Calculated properties

PBEsol on r²SCAN geometries gives tin in place of an titanium atom in amorphous Ti42Si8N50 (mean across local environments, one per site) (remark: not checked against measurements; a learned potential made the glass; some hops differ from the host atom's; other atoms move most in some hops; sites were chosen for an easy hop of the host's atom) a difference in vacancy-mediated diffusion activation energy from Ti self-diffusion, taken as barrier difference less vacancy binding energy of -1.11 eV. PBEsol on r²SCAN geometries gives tantalum in place of an titanium atom in amorphous Ti42Si8N50 (mean across local environments, one per site) (remark: not checked against measurements; a learned potential made the glass; other atoms move most in some hops; sites were chosen for an easy hop of the host's atom) a difference in vacancy-mediated diffusion activation energy from Ti self-diffusion, taken as barrier difference less vacancy binding energy of 0.32 eV.